{"compound": "cassiterite (SnO₂)", "system": "Se incorporated on the O sublattice (Se_{O}), charge-neutral defect, Se displaced from the lattice site after relaxation", "method": "HSE06", "minimum selenium–tin separation within the combined coordination environment of Se and its starting site [Å]": 2.38, "k_stretch(Se–Sn) for the Sn closest to Se among those adjacent to it or to its initial site [eV/Å²]": 15.3, "interatomic distance from Se to each of its 2nd to 3rd nearest Sn among the neighbours of Se and of its original site [Å]": 2.42, "Se–Sn stretching force constant for the 2nd to 3rd nearest Sn atoms among the neighbors of Se and of its initial site [eV/Å²]": 13.3, "minimum selenium–oxygen separation within the combined coordination environment of Se and its starting site [Å]": 2.89, "k_stretch(Se–O) for the O closest to Se among those adjacent to it or to its initial site [eV/Å²]": 3.5}